DFT results

r2SCAN meta-GGA predicts that TiSiN<sub>2</sub> in Pmma, #51 has a magnetic moment of 0.00 μB per atom.

HSE06 hybrid DFT gives PbMn<sub>3</sub>InAl<sub>7</sub>Te<sub>16</sub> in P1, #1 a volume of 33.1 Å³ per atom.

derived from a search for surface states (r2SCAN) gives alpha-SrHPO4 in P-1 (remark: may differ on a face or cut of like energy) a share of the crystal's semilocal gap that the face keeps of 97 %.

r2SCAN meta-GGA gives Ca2La3N4 in C2/m a largest atomic moment of 0.03 μB and a size of the spin polarisation at Fermi level of 42 %.